First-principles data

## Y<sub>6</sub>Pt<sub>13</sub>Ga<sub>4</sub> [Im-3m], r2SCAN structure
HSE06 results
mean Fermi velocity: 5.60 ×10⁵ m/s

## MnP-type RhSi, r2SCAN structure, axes b < a < c
HSE06 results
mean Fermi velocity: 4.65 ×10⁵ m/s